Calculated properties

gas-phase ion-pair formation e⁻ + CoCp(CO)(OH2) → Co(CO)(OH2)⁺ + Cp⁻ + e⁻ by ωB97M-V//ωB97X-D3(BJ) (remark: not checked against measurements; a ground state's spin is unsure) → thermochemical threshold Eth(0 K) 7.16 eV